PdNi2Ge4 [No. 166], +4.5% (0001) biaxial strain, out-of-plane dimension fixed
functional: GAM
density of states within about 0.2 eV of the Fermi level: 0.420 states/eV per atom
energy relative to the unstrained cell: 38.35 meV/atom
mean in-plane stress, positive in tension: 7.735 GPa

LaAuSn [P63mc], -2% biaxial strain in the (0001) plane
functional: vdW-DF
remark: doubtful: the average over energy may be far from the value at the Fermi level itself, and can even change the other way
density of states within about 0.2 eV of the Fermi level: 0.328 states/eV per atom

K2AgAuTe2 [No. 187]
functional: N12
density of states within about 0.2 eV of the Fermi level: 0.031 states/eV per atom
shear modulus (Hill average): 14.21 GPa
Young's modulus (Hill average): 36.16 GPa
elastic constant C11: 76.58 GPa
elastic constant C12: 38.99 GPa
elastic constant C13: 8.53 GPa

CaTi2Ir3 [No. 123]
functional: LDA
density of states within about 0.2 eV of the Fermi level: 0.557 states/eV per atom

YAg2Zn2 [No. 139], +2.4% (110) biaxial strain, out-of-plane dimension fixed
functional: r²SCAN
density of states within about 0.2 eV of the Fermi level: 0.507 states/eV per atom
energy relative to the unstrained cell: 13.10 meV/atom
mean in-plane stress, positive in tension: 4.282 GPa

SrCuGe2 [R-3m]
functional: PBEsol
density of states within about 0.2 eV of the Fermi level: 0.304 states/eV per atom
mean Fermi velocity: 7.384 10⁵ m/s
shear modulus (Hill average): 27.30 GPa
Young's modulus (Hill average): 71.51 GPa
elastic constant C11: 116.7 GPa
elastic constant C12: 51.01 GPa

Sc2Au3Ag [No. 99]
functional: LDA
density of states within about 0.2 eV of the Fermi level: 0.342 states/eV per atom

Co5Pd [No. 164], 10 GPa
functional: PBEsol
density of states within about 0.2 eV of the Fermi level: 1.056 states/eV per atom
spin polarisation near the Fermi level: -69.26 %
largest spin moment on one atom: 1.737 μB